Calculated properties

The Zr_Hf-N_i associate in baddeleyite-type hafnium dioxide (charge state +2, C1 symmetry) was studied in HSE06 at r2SCAN's lattice, where its average distance between the defect N atom and 2 neighboring O atoms equals 1.349 Å.